{"compound": "As dangling bond (backed by two Ga and one As) near the interface of Al2O3 on As-terminated GaAs(001)", "system": "1.2 Å into the GaAs from interface 1, the upper As-terminated (001) face of GaAs against Al2O3, total charge +1, reaction: As-H + H in a bond of the channel → bare As + H2", "method": "HISS", "remark": "one path at one site in one model; a route with other bond changes is lower; the bonds that change differ from those named; an end point may not be fully relaxed; not checked against measurements", "ΔE of the transition state vs. lone neutral DB, free H₂ and one hole at E_VBM(GaAs) [eV]": 1.56}